CdZnTe2 (R3m) / MS0 / calculated largest energy gap near the Fermi level: 0.957 eV / calculated E_LUMO − E_HOMO: 0.957 eV
Bi2Sb4STe8 (P1), As substituting for Bi (next to 2 S and 4 Te), 1 in 4 / r²SCAN+D3(BJ) / calculated largest energy gap near the Fermi level: 0.446 eV / calculated E_LUMO − E_HOMO: 0.446 eV
Mg3V2O8 (Cmce), As substituting for O (site 1 of 3), 1 in 16 / PBE0 (remark: doubtful) / calculated largest energy gap near the Fermi level: 1.691 eV [experimental value: undoped Mg3V2O8 (Cmce): optical gap = 3.85 eV (fundamental absorption boundary, optical absorption)]
stannite-type Cu2ZnGeSe4, vanadium-for-Cu substitution, on 1 of 8 sublattice sites / hybrid DFT (HSE06) (remark: doubtful: the moment doesn't fit the electron count, so bands are partly filled on this k-mesh) / calculated largest energy gap near the Fermi level: 0.657 eV / calculated E_LUMO − E_HOMO: 0.000 eV / cell spin magnetic moment: 3.25 μB / maximum local spin moment: 2.539 μB [experimental value: undoped Cu2ZnGeSe4 (tetragonal): band gap = 1.63 eV]